Relaxed structures from a DFT study of Al on C's site at the 90° Shockley partial in C (Fd-3m)

They can include metastable forms and reference structures, such as a clean host or a free molecule. Learned potentials proposed many of the starting structures, and made any amorphous part.

The defect in the dipole's cell (AlC575, charge -1), relaxed in r2SCAN:
576
Lattice="12.3639 -12.4029 0.0097 13.8274 12.4029 -0.0127 0 0 10.0687" pbc="T T T"
C 12.928 -10.568 0.016
C 14.338 -10.038 0.017
C 9.914 -8.522 0.013
C 14.278 -8.495 0.012
C 11.364 -7.991 0.013
C 15.699 -7.965 0.008
C 6.92 -6.465 0.014
C 11.34 -6.44 0.01
C 15.684 -6.443 0.006
C 8.394 -5.928 0.005
C 12.798 -5.925 0.009
C 12.818 -4.38 0.008
C 17.132 -4.432 0.003
C 18.563 -3.956 0.011
C 14.283 -3.874 0.006
C 5.402 -3.849 0.004
C 9.896 -3.843 0.006
C 18.603 -2.451 0.011
C 22.822 -2.408 0
C 9.959 -2.289 0.008
C 14.353 -2.331 0.004
C 20.016 -2.079 0.037
C 2.362 -1.814 0.016
C 11.476 -1.79 0.007
C 2.201 -0.246 0.033
C 11.628 -0.245 0.017
C 0.716 0.265 0.016
C 4.983 0.316 0.046
C 13.113 0.259 0.004
C 13.253 1.805 0.006
C 22.378 1.765 0.007
C 4.836 1.892 0.007
C 8.998 1.929 0.017
C 19.245 2.23 0.027
C 14.743 2.312 0.003
C 23.815 2.332 0.004
C 10.431 2.377 0.006
C 19.264 3.813 0.017
C 10.486 3.902 0.004
C 14.816 3.859 0.003
C 20.758 4.347 0.008
C 11.933 4.396 0.003
C 16.302 4.365 0.004
C 7.637 5.947 -0.005
C 11.955 5.928 0.002
C 16.318 5.922 0.003
C 9.08 6.438 0.008
C 13.4 6.442 0.001
C 17.789 6.445 0.004
C 9.074 7.947 0.015
C 13.383 7.984 -0.001
C 17.768 8.01 -0.001
C 10.498 8.47 -0.005
C 14.822 8.507 -0.001
C 14.759 10.054 -0.002
C 8.776 0.447 0.174
Al 20.451 -0.354 0.389
C 7.275 0.458 0.842
C 6.948 1.944 1.138
C 7.662 -3.814 1.234
C 7.674 -2.233 1.204
C 9.263 -1.741 1.25
C 22.083 -0.412 1.227
C 15.288 0.238 1.244
C 8.328 2.475 1.248
C 5.482 4.457 1.23
C 10.758 -10.585 1.272
C 12.18 -10.05 1.274
C 12.111 -8.504 1.271
C 16.426 -8.471 1.261
C 9.15 -8.027 1.272
C 13.545 -7.982 1.27
C 9.13 -6.451 1.267
C 13.525 -6.441 1.268
C 17.84 -6.442 1.253
C 19.283 -5.957 1.264
C 6.179 -5.939 1.271
C 10.603 -5.926 1.269
C 14.968 -5.928 1.265
C 19.285 -4.459 1.273
C 10.618 -4.366 1.267
C 14.988 -4.394 1.265
C 6.17 -4.348 1.26
C 20.72 -3.965 1.313
C 12.101 -3.861 1.267
C 16.437 -3.9 1.263
C 20.707 -2.46 1.323
C 16.5 -2.361 1.262
C 3.131 -2.321 1.276
C 12.169 -2.315 1.268
C 17.949 -1.89 1.266
C 22.131 -1.926 1.273
C 4.591 -1.761 1.284
C 13.659 -1.81 1.263
C 13.793 -0.264 1.256
C 18.075 -0.315 1.268
C 4.44 -0.199 1.343
C 9.516 -0.19 1.311
C 24.757 0.248 1.254
C 2.897 0.292 1.305
C 10.972 0.282 1.283
C 11.101 1.831 1.269
C 15.444 1.783 1.256
C 2.716 1.855 1.269
C 21.549 2.212 1.278
C 12.565 2.329 1.265
C 16.972 2.276 1.261
C 4.103 2.402 1.259
C 17.029 3.836 1.262
C 21.495 3.813 1.266
C 12.636 3.872 1.262
C 8.347 3.96 1.256
C 18.527 4.344 1.276
C 9.786 4.426 1.261
C 14.102 4.38 1.261
C 9.8 5.937 1.265
C 14.125 5.926 1.26
C 18.532 5.926 1.265
C 11.236 6.443 1.26
C 15.586 6.442 1.26
C 11.223 7.97 1.259
C 15.566 7.996 1.258
C 12.648 8.496 1.257
C 17.021 8.528 1.259
C 12.592 10.038 1.252
C 14.005 10.569 1.255
C 13.864 12.14 1.255
C 19.855 1.712 1.365
C 19.424 0.241 1.675
C 7.372 -0.159 2.316
C 6.207 2.47 2.435
C 12.932 -10.567 2.533
C 14.341 -10.034 2.535
C 9.913 -8.525 2.529
C 14.279 -8.494 2.529
C 11.364 -7.993 2.529
C 15.702 -7.969 2.524
C 6.92 -6.463 2.529
C 11.34 -6.442 2.527
C 15.686 -6.443 2.523
C 8.392 -5.923 2.522
C 12.798 -5.927 2.526
C 17.122 -5.94 2.517
C 12.817 -4.382 2.525
C 17.134 -4.429 2.522
C 8.396 -4.34 2.512
C 18.573 -3.96 2.526
C 14.28 -3.876 2.523
C 5.433 -3.818 2.524
C 9.891 -3.837 2.526
C 18.587 -2.472 2.536
C 22.83 -2.412 2.53
C 9.943 -2.278 2.53
C 14.347 -2.334 2.521
C 5.392 -2.22 2.515
C 2.355 -1.816 2.529
C 11.469 -1.787 2.532
C 15.807 -1.839 2.519
C 7.021 -1.699 2.451
C 15.918 -0.288 2.516
C 24.088 -0.281 2.521
C 2.195 -0.245 2.539
C 11.62 -0.243 2.546
C 17.357 0.179 2.502
C 22.595 0.199 2.487
C 0.721 0.265 2.525
C 13.114 0.26 2.531
C 13.254 1.806 2.523
C 22.363 1.762 2.514
C 4.811 1.941 2.526
C 8.967 1.878 2.516
C 14.743 2.312 2.519
C 23.811 2.327 2.515
C 10.416 2.354 2.523
C 10.478 3.891 2.52
C 14.816 3.86 2.519
C 6.204 3.965 2.471
C 11.93 4.39 2.52
C 16.302 4.367 2.52
C 20.757 4.351 2.529
C 7.633 4.454 2.507
C 11.953 5.924 2.518
C 16.32 5.927 2.518
C 7.639 5.953 2.518
C 9.082 6.437 2.528
C 13.399 6.44 2.517
C 17.795 6.453 2.521
C 9.078 7.942 2.541
C 13.382 7.982 2.515
C 17.778 8.027 2.516
C 10.502 8.467 2.526
C 14.82 8.505 2.515
C 14.756 10.052 2.514
C 11.859 10.548 2.516
C 19.959 -1.925 2.646
C 8.823 0.317 2.553
C 17.635 1.747 2.551
C 19.238 2.27 2.598
C 19.257 3.834 2.563
C 5.033 0.445 2.698
C 19.598 -0.426 3
C 6.523 0.453 3.376
C 18.099 -0.45 3.651
C 21.964 -0.317 3.745
C 6.851 1.932 3.67
C 10.756 -10.587 3.789
C 12.18 -10.051 3.791
C 12.11 -8.505 3.788
C 16.425 -8.465 3.787
C 9.161 -8.008 3.788
C 13.545 -7.983 3.787
C 9.137 -6.443 3.783
C 13.524 -6.442 3.785
C 17.844 -6.439 3.772
C 6.178 -5.938 3.787
C 10.606 -5.922 3.784
C 14.967 -5.93 3.782
C 19.285 -5.949 3.784
C 6.17 -4.35 3.78
C 10.62 -4.366 3.783
C 14.985 -4.4 3.782
C 19.29 -4.446 3.791
C 20.725 -3.955 3.811
C 12.102 -3.861 3.783
C 16.43 -3.907 3.78
C 7.658 -3.815 3.77
C 16.478 -2.385 3.781
C 20.713 -2.446 3.84
C 3.122 -2.33 3.782
C 12.172 -2.316 3.785
C 7.667 -2.23 3.752
C 17.906 -1.935 3.773
C 22.093 -1.892 3.777
C 4.56 -1.762 3.779
C 13.658 -1.809 3.781
C 9.224 -1.741 3.809
C 13.789 -0.262 3.786
C 4.292 -0.192 3.841
C 15.265 0.241 3.776
C 24.771 0.246 3.771
C 2.848 0.287 3.807
C 10.922 0.288 3.818
C 11.092 1.831 3.788
C 15.429 1.789 3.784
C 2.713 1.859 3.787
C 12.562 2.327 3.781
C 16.945 2.293 3.784
C 21.594 2.295 3.795
C 4.103 2.419 3.786
C 8.293 2.394 3.758
C 17.019 3.848 3.784
C 8.33 3.922 3.765
C 12.635 3.871 3.779
C 21.528 3.85 3.784
C 9.777 4.407 3.777
C 14.102 4.379 3.778
C 18.519 4.362 3.797
C 5.486 4.455 3.751
C 9.795 5.925 3.781
C 14.125 5.925 3.776
C 18.527 5.934 3.785
C 11.236 6.433 3.778
C 15.584 6.441 3.776
C 11.226 7.957 3.776
C 15.564 7.993 3.774
C 12.651 8.491 3.774
C 17.017 8.524 3.773
C 12.597 10.034 3.771
C 14.011 10.567 3.774
C 13.879 12.14 3.773
C 9.369 -0.195 3.857
C 20.132 1.738 3.862
C 20.497 0.189 3.999
C 6.431 -0.178 4.83
C 9.914 -8.523 5.048
C 14.28 -8.492 5.047
C 11.365 -7.992 5.047
C 15.703 -7.961 5.043
C 6.92 -6.462 5.047
C 11.34 -6.44 5.044
C 15.688 -6.436 5.041
C 8.394 -5.926 5.039
C 12.798 -5.926 5.044
C 17.129 -5.93 5.034
C 12.817 -4.381 5.043
C 17.144 -4.412 5.039
C 8.4 -4.349 5.028
C 14.281 -3.875 5.041
C 18.592 -3.927 5.048
C 5.402 -3.847 5.039
C 9.896 -3.843 5.04
C 22.826 -2.419 5.032
C 5.344 -2.292 5.029
C 9.958 -2.288 5.043
C 14.347 -2.331 5.04
C 11.474 -1.79 5.042
C 15.814 -1.837 5.033
C 6.798 -1.724 4.963
C 15.971 -0.289 5.007
C 24.099 -0.288 5.019
C 17.508 0.189 4.966
C 22.645 0.188 4.988
C 13.107 0.259 5.041
C 17.681 1.74 5.011
C 13.249 1.806 5.042
C 22.376 1.762 5.043
C 4.837 1.892 5.041
C 14.737 2.314 5.039
C 23.816 2.329 5.04
C 6.21 2.45 4.967
C 10.431 2.376 5.04
C 19.262 3.822 5.05
C 10.487 3.9 5.038
C 14.813 3.861 5.039
C 6.199 3.955 4.999
C 7.632 4.443 5.021
C 11.933 4.395 5.037
C 16.298 4.368 5.04
C 20.757 4.352 5.041
C 7.638 5.946 5.028
C 11.956 5.926 5.036
C 16.317 5.925 5.038
C 9.08 6.436 5.04
C 13.401 6.44 5.035
C 17.787 6.45 5.039
C 13.385 7.982 5.033
C 17.767 8.012 5.034
C 10.502 8.463 5.029
C 14.823 8.506 5.034
C 14.761 10.052 5.034
C 11.859 10.542 5.025
C 12.933 -10.568 5.052
C 14.342 -10.036 5.052
C 18.625 -2.399 5.056
C 20.073 -1.933 5.137
C 2.364 -1.814 5.052
C 2.206 -0.246 5.07
C 11.625 -0.245 5.053
C 0.725 0.264 5.055
C 4.984 0.317 5.081
C 8.998 1.928 5.051
C 19.255 2.237 5.064
C 9.075 7.946 5.05
C 8.776 0.446 5.208
C 20.399 -0.448 5.431
C 7.275 0.457 5.877
C 21.905 -0.443 6.132
C 7.675 -2.233 6.238
C 18.071 -0.322 6.25
C 6.948 1.943 6.173
C 10.76 -10.586 6.304
C 12.183 -10.051 6.307
C 12.111 -8.504 6.305
C 16.427 -8.47 6.295
C 9.15 -8.026 6.305
C 13.546 -7.982 6.304
C 9.129 -6.45 6.3
C 13.525 -6.44 6.301
C 17.842 -6.441 6.286
C 19.285 -5.959 6.295
C 6.179 -5.936 6.305
C 10.603 -5.926 6.303
C 14.97 -5.926 6.299
C 19.29 -4.46 6.304
C 10.617 -4.366 6.302
C 14.989 -4.393 6.298
C 6.17 -4.347 6.295
C 20.722 -3.973 6.336
C 12.1 -3.861 6.302
C 16.439 -3.896 6.296
C 7.662 -3.814 6.269
C 16.496 -2.359 6.293
C 3.132 -2.321 6.311
C 12.168 -2.314 6.303
C 17.944 -1.884 6.295
C 22.117 -1.943 6.292
C 4.592 -1.761 6.318
C 13.656 -1.809 6.298
C 9.263 -1.74 6.284
C 13.79 -0.263 6.293
C 9.515 -0.19 6.347
C 15.283 0.24 6.279
C 24.757 0.244 6.282
C 2.9 0.292 6.34
C 10.972 0.282 6.319
C 11.101 1.831 6.304
C 15.442 1.785 6.291
C 2.718 1.855 6.304
C 21.544 2.217 6.303
C 12.564 2.329 6.301
C 16.972 2.278 6.291
C 4.104 2.403 6.294
C 8.328 2.474 6.282
C 17.028 3.839 6.295
C 21.495 3.818 6.296
C 12.636 3.872 6.298
C 8.348 3.958 6.29
C 18.526 4.35 6.306
C 9.787 4.423 6.293
C 14.102 4.38 6.297
C 5.483 4.457 6.263
C 9.801 5.932 6.296
C 14.125 5.926 6.295
C 18.531 5.929 6.297
C 11.237 6.44 6.294
C 15.585 6.443 6.295
C 11.225 7.966 6.293
C 15.566 7.995 6.294
C 12.65 8.492 6.291
C 17.021 8.529 6.294
C 12.593 10.032 6.286
C 14.006 10.567 6.289
C 13.866 12.138 6.288
C 20.717 -2.475 6.371
C 4.441 -0.199 6.378
C 19.889 1.7 6.355
C 19.515 0.148 6.456
C 7.372 -0.159 7.351
C 17.122 -5.942 7.549
C 8.396 -4.339 7.546
C 15.811 -1.837 7.55
C 7.021 -1.699 7.486
C 15.939 -0.285 7.538
C 24.06 -0.292 7.511
C 17.398 0.184 7.508
C 22.54 0.199 7.474
C 22.359 1.766 7.532
C 23.81 2.324 7.542
C 6.207 2.469 7.469
C 6.203 3.964 7.505
C 7.633 4.452 7.54
C 7.639 5.949 7.549
C 14.756 10.051 7.548
C 11.853 10.546 7.54
C 12.932 -10.568 7.566
C 14.341 -10.035 7.568
C 9.912 -8.525 7.561
C 14.279 -8.494 7.563
C 11.363 -7.994 7.562
C 15.702 -7.969 7.558
C 6.919 -6.463 7.562
C 11.34 -6.441 7.561
C 15.686 -6.444 7.556
C 8.392 -5.923 7.556
C 12.798 -5.926 7.56
C 12.817 -4.381 7.559
C 17.134 -4.431 7.553
C 18.572 -3.967 7.553
C 14.281 -3.875 7.556
C 5.434 -3.819 7.559
C 9.891 -3.836 7.561
C 18.59 -2.48 7.559
C 22.823 -2.404 7.559
C 9.943 -2.278 7.565
C 14.349 -2.332 7.554
C 5.392 -2.22 7.55
C 2.355 -1.816 7.563
C 11.469 -1.787 7.567
C 2.197 -0.246 7.572
C 11.621 -0.243 7.582
C 0.722 0.264 7.555
C 8.823 0.317 7.588
C 13.116 0.261 7.567
C 17.655 1.742 7.569
C 13.255 1.806 7.559
C 4.811 1.941 7.56
C 8.967 1.878 7.551
C 14.746 2.312 7.554
C 19.249 2.262 7.595
C 10.416 2.353 7.559
C 19.258 3.826 7.575
C 10.478 3.891 7.555
C 14.818 3.859 7.554
C 11.93 4.389 7.555
C 16.304 4.366 7.554
C 20.758 4.352 7.558
C 11.952 5.924 7.554
C 16.321 5.926 7.553
C 9.084 6.428 7.555
C 13.399 6.439 7.553
C 17.796 6.452 7.555
C 9.08 7.927 7.565
C 13.382 7.981 7.55
C 17.779 8.027 7.551
C 10.499 8.466 7.555
C 14.82 8.504 7.55
C 19.977 -1.952 7.652
C 5.033 0.445 7.733
C 19.65 -0.453 7.889
C 6.522 0.453 8.411
C 18.147 -0.459 8.637
C 21.951 -0.298 8.747
C 6.851 1.932 8.704
C 10.751 -10.588 8.815
C 12.177 -10.052 8.822
C 12.108 -8.506 8.822
C 16.424 -8.467 8.822
C 9.163 -8.004 8.821
C 13.544 -7.984 8.821
C 9.139 -6.441 8.817
C 13.523 -6.443 8.819
C 17.841 -6.445 8.806
C 19.282 -5.956 8.816
C 6.179 -5.941 8.821
C 10.607 -5.921 8.818
C 14.966 -5.932 8.816
C 19.285 -4.458 8.821
C 6.17 -4.352 8.815
C 10.621 -4.365 8.817
C 14.985 -4.4 8.815
C 20.729 -3.982 8.824
C 12.104 -3.86 8.818
C 16.429 -3.911 8.811
C 7.658 -3.816 8.805
C 16.484 -2.384 8.808
C 3.122 -2.33 8.816
C 12.174 -2.315 8.819
C 7.667 -2.231 8.786
C 17.917 -1.944 8.793
C 22.076 -1.894 8.807
C 4.559 -1.763 8.814
C 13.663 -1.809 8.815
C 9.224 -1.741 8.844
C 13.801 -0.263 8.819
C 15.288 0.24 8.807
C 24.756 0.248 8.783
C 2.846 0.286 8.841
C 20.513 0.289 8.761
C 11.092 1.832 8.822
C 15.441 1.787 8.815
C 20.136 1.757 8.818
C 2.711 1.858 8.821
C 12.564 2.327 8.816
C 16.96 2.285 8.813
C 21.597 2.308 8.815
C 4.102 2.417 8.82
C 8.292 2.394 8.792
C 17.025 3.842 8.815
C 8.33 3.923 8.8
C 12.636 3.871 8.814
C 21.532 3.855 8.815
C 9.776 4.407 8.812
C 14.103 4.379 8.813
C 18.523 4.351 8.825
C 5.484 4.452 8.784
C 9.794 5.926 8.815
C 14.125 5.924 8.811
C 18.53 5.927 8.817
C 11.235 6.435 8.811
C 15.585 6.44 8.811
C 11.223 7.962 8.81
C 15.564 7.992 8.809
C 12.649 8.493 8.807
C 17.017 8.524 8.808
C 12.594 10.037 8.802
C 14.009 10.568 8.804
C 13.871 12.139 8.793
C 20.703 -2.491 8.855
C 4.291 -0.193 8.875
C 9.37 -0.195 8.892
C 10.923 0.288 8.853
C 6.43 -0.178 9.865
C 6.798 -1.725 9.997
C 15.995 -0.294 10.041
C 24.109 -0.28 10.036
C 17.554 0.191 10.008
C 22.668 0.198 10.032
C 17.695 1.738 10.046
C 6.209 2.45 10.001
C 6.198 3.955 10.034
C 17.12 -5.941 10.068
C 8.4 -4.35 10.063
C 5.344 -2.293 10.063
C 15.826 -1.837 10.066
C 7.632 4.444 10.056
C 11.857 10.549 10.054
